[r2SCAN on HSE06 geometries] wurtzite gallium nitride, As_N-Mn_Ga, charge +2, spin 1, about C3v symmetry, nucleus: Ga with 3 N at 1.92 Å and 1 As at 2.32 Å, 3.8 Å from the atom with the most spin, mean of 3 alike (remark: the isotropic part lacks core polarization; in a test radical the isotropic part was over 25% off the all-electron value): A_iso(⁶⁹Ga) = 10.8 MHz, anisotropic part (A∥ − a_iso)/2 of the ⁶⁹Ga hyperfine interaction = 1.73 MHz
[TASK] interstitial O near the SiO₂/GaN interfaces on both polar faces, 6.2 Å into the amorphous SiO2 from interface 1, the Ga face, (0001), of GaN against SiO2, bonded to 1 O + 1 Si at charge +1, bonded to 1 Ga + 1 Si at charge -2 (remark: one site in one model; shallow levels aren't counted; its depth differs with its charge): charge state with minimum formation energy at the GaN VBM = 0.00 e, q (EF at GaN CBM) = -2 e
[PBEsol] diffusion of S along the fcc Rh Σ5 (210)[001] symmetric tilt GB (remark: the same calculation in r2SCAN missed its lab check): total activation energy for diffusion along [001] = 1.17 eV, total activation energy for diffusion along [12̄0] = 1.59 eV, activation energy difference relative to bulk diffusion, along the easiest direction = -1.33 eV, effective boundary activation energy with segregation, Qgb + E_seg, minus the bulk activation energy (lowest-Q direction) = -3.14 eV
[r2SCAN-D4/SMD//B3LYP-D4] Ti(OH)₃-NHTi(OH)₃ + H₂O₂ reaction (aq, Ti–N cleavage, O–O retained, cluster model of oxidized Ti nitride surface), 3 further explicit waters, etchant at 1 mol/L, a path on which the metal first binds the new group (remark: this method missed its lab check; the metal has fewer neighbors than in many solids, so may react far more easily than its film; the metal may hold too few waters; ωB97M-V's barriers on metals are below measured ones; forms with a further bridge, which can be much lower, were left out): ΔG‡(25 °C, largest rise from reactants or any earlier minimum) = 28.8 kJ/mol, log10(k_Eyring/s⁻¹) per bond at 25 °C with 1 mol/L etchant = 7.8
[HSE06] monoclinic hafnium oxide (space group P2₁/c, #14), Ti_Hf-V_O, in its lowest form at each charge (remark: the supercell may bias an open shell's anisotropy; not checked against measurements): ΔEf (q = 0) at a hydrostatic volume change ΔV/V0 = -1.5% = -69 meV, ΔEf (q = 0) at a hydrostatic volume change ΔV/V0 = +1.5% = 66 meV, strain-induced shift in formation energy under -2% in-plane biaxial strain on (001), charge state q = 0 = -137 meV, strain-induced shift in formation energy under +2% in-plane biaxial strain on (001), charge state q = 0 = 49 meV, ΔE^f (q = 0, σ ∥ [100], ε = -1%) = -9 meV, ΔE^f (q = 0, σ ∥ [100], ε = +1%) = 5 meV
[optB86b-vdW on r2SCAN geometries] IrO2 (space group P42/mnm), Os on Ir's site (remark: not checked against measurements): dissolution energy of Os with elemental bulk Os and Ir as reference states = -0.56 eV
[DLPNO-CCSD(T)/CBS//B3LYP-D4 plus ωB97M-V/SMD solvation with no outer waters] reaction [ReO₃(OH)(H₂O)] + C₂H₂O₄ ⇌ [ReO₃(C₂HO₄)(H₂O)₂] in aqueous solution, ligand, in any protonation state: oxalate (remark: not checked against measurements, and ωB97M-V/SMD's mean absolute error on binding constants is 9.3 log units): log10 equilibrium constant (25 °C) = -2.3
[ωB97M-V/SMD//B3LYP-D4] the aqueous cleavage of the Zn-O bond of Zn(OH)(H2O)2-OZn(OH)(H2O)2 (a cluster model of an oxide of In, Ga, Zn or Sn, such as IGZO or ITO) by H2PO4⁻, 3 further explicit waters, etchant at 1 mol/L, an alternative to the lowest path found, a path on which the metal first binds the new group (remark: this method missed its lab check; the metal has fewer neighbors than in many solids, so may react far more easily than its film; the metal may hold too few waters; ωB97M-V's barriers on metals are below measured ones; forms with a further bridge, which can be much lower, were left out): ΔG‡(25 °C, largest rise from reactants or any earlier minimum) = 21.8 kJ/mol